First-principles data

indium arsenate (InAsO4) (space group I4_1/amd, no. 141), (100) facet, t_film = 10.3 Å | HSE06 | ⟨dNN⟩: 1.777 Å | film thickness measured between the outermost atomic centers: 9.376 Å | minimum atomic pair distance r_min: 1.678 Å
TaZr2HfSe8 (space group C2/m, no. 12), neutral Se monovacancy (site 2 of 4), 24-atom supercell, referenced to the pure elements | rVV10 | defect formation enthalpy ΔHf: 3.3 eV
AuZr2Ge2(100) surface (space group P4/mbm, no. 127), t_film = 10.2 Å | r2SCAN | average DOS within approximately ±0.2 eV of the Fermi level: 0.634 states/eV per atom
Ru3Nb5 (space group Cmmm, no. 65) | r2SCAN | average DOS within approximately ±0.4 eV of the Fermi level: 0.753 states/eV per atom